DFT results

Calculations on hexagonal Zr3Ru2IrGa3 intermetallic [#189] with r2SCAN yield a formation energy per atom of -0.72 eV/atom. Calculations on monoclinic Ga5Sn2 intermetallic [#12] with r2SCAN yield a formation energy per atom of 0.11 eV/atom. With r2SCAN+rVV10, we obtain for trigonal Cs3KNa2Bi2 intermetallic [#156] a formation energy per atom of -0.52 eV/atom. Calculations on orthorhombic Ce2PuS6 (cerium plutonium sulfide) [#71] with r2SCAN yield a formation energy per atom of -1.95 eV/atom.